Simulation summary

1. TaPdPt₄ in C2/m, monoclinic: r²SCAN interband imaginary permittivity ε″ at 3 eV 27, interband imaginary permittivity ε″ at 5 eV 8.1
2. ScMgHfFe in P4mm, tetragonal: r²SCAN saturation magnetisation μ_0M_s 0.14 T, spin polarization at the Fermi level 56 %
3. Sc6P5S in C2/m: r²SCAN average Bader charge of Sc 1.71 e, average Bader charge of P -1.76 e, average Bader charge of S -1.45 e
4. FrRb₂Au₃P₂ in R3̄m, rhombohedral: HSE computed direct band gap 1.77 eV, computed fundamental gap including spin–orbit effects 1.68 eV, computed smallest direct gap including spin–orbit coupling (SOC) 1.75 eV
5. Zr₄O in R3̄, rhombohedral: r²SCAN stiffness matrix element C15 -1.8 GPa
6. Cs₃Ca₂At₂Br₅ in I4/mmm, tetragonal: r²SCAN+rVV10 effective mass of electrons 0.33 mₑ
7. ScHf₂Ni₄Ge₂Si₂ in Immm, orthorhombic: r²SCAN average interband ε₂ between 800 and 2500 nm 22
8. MnCo₂Ni₈ in C2/m, monoclinic: r²SCAN Mn 3d partial density of states at the Fermi level per eV per Mn atom 0.26, Co 3d partial density of states at the Fermi level per eV per Co atom 0.89, Ni 3d partial density of states at the Fermi level per eV per Ni atom 0.70